Crystal & Symmetry & Case & Functional & Remark & Electron affinity [eV] & measured \\
\hline
rhombohedral molybdenum disulphide & - & 2D form, 2-layer & DFT-LDA & doubtful & 4.3 & MoS2 (P63/mmc): electron affinity 4 eV \\
hexagonal AlN3Sr3 & P63/m & (0001) facet, 5.3 Å thin film & DFT (PBEsol) & - & 2.5 & - \\